Nb6HfC2N5 [Imm2], at 4 GPa by DFT (r2SCAN) -> lattice parameter a 3.139 Å, unit-cell parameter b 4.405 Å, cell parameter along the c axis 22.11 Å, crystal density 9.017 g/cm3, average nearest-neighbor distance 2.190 Å, shortest C nearest-neighbour distance 2.178 Å
ordered ScAs0.5Sb0.5 [Imma] by optPBE-vdW (remark: doubtful: it includes the strain energy of another functional's geometry) -> formation energy -1.15 eV per atom
FeRh2Ga3 [P4/mmm] by vdW-DF-cx -> calculated VBM–CBM gap 0.00 eV
C18H8N4O2 [C2/m] by rVV10 -> hole effective mass (harmonic mean over directions) 1.846 m_0
VTa2SiC4 [P3m1], on the lattice of Ta2NbSiC4 by MS-B86bl -> average DOS within approximately ±0.2 eV of the Fermi level 0.532 states/eV per atom
D019 Co3Mo, -0.5% biaxial strain in the (0001) plane by DFT (LDA) -> average DOS within approximately ±0.2 eV of the Fermi level 1.066 states/eV per atom, maximum spin magnetic moment on a single atom 0.000 μ_B
TiOsFeAl [F-43m], +2.4% biaxial strain in the (001) plane by DFT (LDA) -> magnetization M 0.16 Bohr magnetons per atom
V2TiHf2Se10 [P-3m1] by rVV10 -> lowest q = 0 optical phonon frequency ν_opt (minus sign if imaginary) 14.03 cm^-1